crystal & space group & system & theory & volume [Å³ per atom] \\
\hline
GaTiSb & P4/nmm, #129 & - & PET-OMat-S (machine-learned potential) & 19.4 \\
AlCo$_2$Si$_2$ & P$\bar{3}$m1, #164 & +0.75% biaxial strain in the (10-10) plane & DFT-PBEsol & 12.2 \\